Calculated properties

1. NbNi$_2$Te$_2$Se (space group P2$_1$/m), 2D sheet, 1L nanosheet: r2SCAN+D3(BJ) work function 4.79 eV
2. In$_2$GaAl$_3$P$_6$ (space group Pm), substitutional Ge on the In site (Ge$_{In}$) (site 2 of 2), 1 in every 4 substituted: rev-vdW-DF2 (remark: doubtful) total spin magnetic moment of the cell 0.010 Bohr magnetons, maximum site-projected spin moment 0.001 Bohr magnetons
3. Ca$_4$MgAg$_3$ (space group P4/mmm), neutral Ag monovacancy (V$_{Ag}$) (site 3 of 3), supercell size: 32 atoms: r2SCAN average outward relaxation of the first-neighbor shell around the defect 0.016 Å, maximum host-atom displacement 0.016 Å
4. InGa3TeSe3 (space group P3m1), Cl substituting for Se (site 2 of 3), 1 in 12: LDA (remark: doubtful: the moment doesn't fit the electron count, so bands are partly filled on this k-mesh) total spin magnetic moment of the cell 0.555 Bohr magnetons, maximum site-projected spin moment 0.123 Bohr magnetons
5. VGeSb (space group P4/nmm), (100) surface, film thickness 9.0 Å: PBEsol average nearest-neighbor distance ⟨d$_{NN}$⟩ 2.613 Å, slab thickness between the outermost nuclei 7.418 Å, smallest interatomic separation 2.484 Å
6. YZrPSe (space group R3m): PET-OMat-S (machine-learned potential) ΔE$_f$ -1.55 eV/atom
7. Fe2Co3Pt4 (space group C2/m), (001) surface, 7.5 Å film: PBEsol+DMFT largest long-lived d-shell local moment in the paramagnetic state 2.637 Bohr magnetons, largest instantaneous d-electron local moment 2.843 Bohr magnetons
8. Ga$_3$Al$_3$N$_5$P (space group Cm), substitutional C on the N site (C$_{N}$) (site 1 of 5), 1 in every 15 substituted: mBEEF calculated largest eigenvalue gap in the neighborhood of the Fermi level 0.647 eV, calculated HOMO-LUMO gap 0.000 eV
9. Ti$_5$MoZn$_4$ (space group P4/mmm): r2SCAN mean density of states in a window of roughly ±0.2 eV centred on E$_F$ 0.664 states/eV per atom
10. TaIr$_5$ (space group Cmmm), (100) surface, film thickness 7.7 Å: HSE12s calculated band gap E$_g$ 0.00 eV
11. Ba$_{15}$YAu$_4$Ga$_4$ (space group I4mm): r2SCAN+SOC mean density of states in a window of roughly ±0.4 eV centred on E$_F$ 0.892 states/eV per atom
12. Ba$_2$InGaO$_5$ (space group Ima2), substitutional Ge on the Ga site (Ge$_{Ga}$), 1 in every 4 substituted: HSE06 calculated largest eigenvalue gap in the neighborhood of the Fermi level 2.505 eV, calculated HOMO-LUMO gap 0.000 eV